First-principles data

luzonite Ga3AlAs4 (space group P-43m), Li on Ga's site, an ordered alloy / hybrid DFT (HSE06) / closest lithium–arsenic distance, charge state 0 2.44 Å / off-center displacement of Li (charge state 0) 0.10 Å / closest lithium–arsenic distance, charge state -1 2.41 Å / off-center displacement of Li (charge state -1) 0.03 Å